DFT results

Calculations on MgS2SeZn2 (space group I-4m2, tetragonal) with GLLB-SC yield a calculated band gap of 3.52 eV.
Calculations on monoclinic O4WZn (-1% uniaxial strain along [010]) with DFT (PBEsol) yield a calculated band gap of 2.87 eV.
With HSE06 hybrid DFT, we obtain for Mg2Cd2ZnTe5 (space group R3m) a calculated band gap of 1.98 eV.
With r2SCAN+D3(BJ), we obtain for CS2 (space group R-3c) (at 8 GPa) an a-axis lattice constant of 10.60 Å, a lattice parameter c of 13.22 Å, a crystallographic density Dx of 2.357 g/cm^3, an average nearest-neighbor distance of 1.543 Å, a distance from sulfur to the closest atom in its first coordination shell of 1.540 Å and a largest S–ligand distance in the first coordination shell of 1.544 Å. Experiment gives CS2 (phase not stated) at ambient pressure a density of 1.5539 g/cm³ (157.5 K).